Cd5OSe4 (space group I-4m2) by r2SCAN+D3(BJ) -> directional harmonic mean hole mass ⟨1/mh*⟩⁻¹ 0.253 m0